Computed values

- barium arsenide Ba5As3 (P6_3/mcm), under biaxial strain of +3% in the (0001) plane: r²SCAN atomic volume 39.0 Å^3/atom
- silver mercury gallium telluride AgHg2GaTe4 (I-42m), under biaxial strain of -2.25% in the (001) plane: revPBE0 calculated bandgap 1.14 eV
- Cd3Hg4STe6 (R3m): PET-OMAD-S (machine-learned potential) wavenumber of the lowest-lying optical phonon at the Brillouin zone centre (negative if imaginary) 12.47 cm-1
- ordered Ba0.5Sr0.5SeO4 (P-3m1): LDA wavenumber of the lowest-lying optical phonon at the Brillouin zone centre (negative if imaginary) -87.76 cm-1
- magnesium manganese selenide MgMnSe2 (P4/mmm): GGA-PBEsol (remark: not the ground state) DOS near E_F (about ±0.4 eV) 0.261 states/eV per atom, spin polarization around the Fermi energy 1.42 %, largest on-site spin moment 4.220 μB, E_MAE (easy axis > 0) -0.007 meV per atom, magnetocrystalline anisotropy constant K (K > 0 for an easy axis) -0.055 MJ/m³, orbital magnetic moment μ_L of the most magnetic species 0.016 μB
- barium titanium selenide BaTiSe3 (Pm-3m): r²SCAN D_calc 5.430 g cm⁻³, mean NN distance 2.736 Å, lattice parameter along the a axis 5.054 Å, average of the 2 shortest interatomic distances from the Se site 2.527 Å
- Mg2ZrCu intermetallic (P4/mmm): SevenNet-l3i5 (machine-learned potential) θ_D from the mean sound velocity 314.2 K
- Ba2CuPd3Zn4 intermetallic (C222): HSE atomic volume 21.6 Å^3/atom
- nickel boride Ni3B2 (Imma): r²SCAN D_calc 7.094 g cm⁻³, mean NN distance 1.971 Å, lattice parameter along the a axis 2.714 Å, unit-cell parameter b 5.350 Å, lattice parameter c 12.75 Å, mean radius of the first coordination shell around the nickel site 2.021 Å; vs observed: Ni3B2 (phase not stated): density = 7.5 g/cm³ (pycnometric)
- MnCoP (P-62m): GGA-PBEsol wavenumber of the lowest-lying optical phonon at the Brillouin zone centre (negative if imaginary) 174.3 cm-1
- Te2SeSO8 (Cm), +1% strain along [010], no Poisson relaxation: GGA-PBEsol (remark: doubtful) direction-averaged hole mass m_h (harmonic mean) 2.817 m0
- TiCoPtAl intermetallic (F-43m), uniaxial [001] strain of -2.4%: EAM (force field) strain energy -1.914 meV per atom, uniaxial stress (tension positive) 1.597 GPa